Compound	System	Functional	Remark	¹⁷O quadrupolar coupling constant C_Q [MHz]
InGaZnO4 quenched into the amorphous state at 3 K ps⁻¹	O atom (bonded to 3 In and 1 Zn; 2.64 Å from the defect) at an O vacancy (charge +2; the missing O was bonded to 2 In and 1 Ga; nearest metals In at 2.5 Å, In at 2.6 Å, Ga at 2.6 Å, Ga at 3.2 Å and Zn at 3.2 Å)	HSE06 on r2SCAN geometries	such values missed their lab check; a learned potential made the glass	-4.14